First-principles data

We ran DFT (r2SCAN) on an O atom (bonded to 1 In and 2 Ga; 2.86 Å from the defect) at an O vacancy (charge +2; the missing O was bonded to 2 In and 1 Ga; nearest metals In at 2.5 Å, Ga at 2.6 Å, In at 2.6 Å, In at 3.2 Å and In at 3.5 Å) in amorphous In-Ga-Zn oxide (In:Ga:Zn = 4:1:1) (remark: such values missed their lab check; a learned potential made the glass; the sign means little, as η is near 1) and found that its NQCC C_Q for ¹⁷O is 3.08 MHz and its asymmetry parameter of the nuclear quadrupole interaction is 0.94.

We ran HSE06 on r2SCAN geometries on an O atom (bonded to 2 Ga and 1 Zn at 1.83 to 2.05 Å) (the lower in coupling of 2 such) in amorphous Ga-Zn-O with Ga:Zn = 1:1 (quenched structure 5, no defects) (remark: such values missed their lab check; a learned potential made the glass) and found that its NQCC C_Q for ¹⁷O is 5.97 MHz.